DFT results

We ran PET-OMat-S (machine-learned potential) on Hg2Li3SbO6 (C2/m) (remark: without LO-TO splitting) and found that its highest Γ-point phonon frequency is 567 cm^-1.

When NbZrTi2O8 (I-4m2) is calculated with MACE-MPA-0 (machine-learned potential) (remark: without LO-TO splitting), the highest Γ-point phonon frequency is 875 cm^-1.

We ran optB88-vdW on LiTaO3 (Cmcm) (remark: without LO-TO splitting) and found that its highest Γ-point phonon frequency is 879 cm^-1.

We ran PBEsol on ordered In0.5Ga0.5As0.5P0.5 (Pmn2_1) (remark: without LO-TO splitting) and found that its highest Γ-point phonon frequency is 349 cm^-1.

We ran PET-OMAD-S+D3(BJ) (machine-learned potential) on ordered AlSe0.5S0.5 (P-3m1) (same cell size and shape as Ga2SeS) (remark: without LO-TO splitting) and found that its highest Γ-point phonon frequency is 478 cm^-1.

When NiCoTe2 (P-3m1) (uniaxial [0001] strain of +2%, laterally clamped) is calculated with PBE (remark: without LO-TO splitting), the highest Γ-point phonon frequency is 182 cm^-1.

When ZnSiBi2 (P4/mmm) is calculated with PBEsol (remark: without LO-TO splitting), the highest Γ-point phonon frequency is 130 cm^-1.

When half-Heusler PtTiGe (F-43m) (under uniaxial strain of +1.6% in the [001] direction) is calculated with PBE (remark: without LO-TO splitting), the highest Γ-point phonon frequency is 236 cm^-1.

We ran PBEsol on α-trimagnesium diantimonide (remark: without LO-TO splitting) and found that its highest Γ-point phonon frequency is 246 cm^-1.

When ordered Ga0.25In0.75As0.5Sb0.5 (P3m1) is calculated with SevenNet-0 (machine-learned potential) (remark: without LO-TO splitting), the highest Γ-point phonon frequency is 192 cm^-1.

When Cu3AuCl4 (I4/mmm) is calculated with PET-OMat-S (machine-learned potential) (remark: without LO-TO splitting), the highest Γ-point phonon frequency is 236 cm^-1.

When MgTiAgTl (F-43m) is calculated with r2SCAN (remark: without LO-TO splitting), the highest Γ-point phonon frequency is 222 cm^-1.

We ran PBE on C15 Zn2Mg (Fd-3m) (remark: without LO-TO splitting) and found that its highest Γ-point phonon frequency is 265 cm^-1.

When HfSi2C3 (P3m1) is calculated with PET-MAD-S 1.6 (machine-learned potential) (remark: without LO-TO splitting), the highest Γ-point phonon frequency is 897 cm^-1.

We ran PET-MAD-S 1.6+D3(BJ) (machine-learned potential) on ordered ZnSe0.5Te0.5 (P-4m2) (under uniaxial strain of +1% in the [110] direction) (remark: without LO-TO splitting) and found that its highest Γ-point phonon frequency is 202 cm^-1.

When ordered InTe0.5Se0.25S0.25 (P3m1) ((0001) plane strained biaxially by -3%, remaining dimensions unchanged) is calculated with PBE+D3(BJ) (remark: without LO-TO splitting), the highest Γ-point phonon frequency is 251 cm^-1.